Calculated properties

compound; symmetry; system; theory; workfunction [eV]
Fe13Si2; P-1; (1-10) surface; DFT (r2SCAN); 4.10
(010)-oriented ScHf2Sb surface; Cmcm, orthorhombic; -; DFT (r2SCAN); 2.79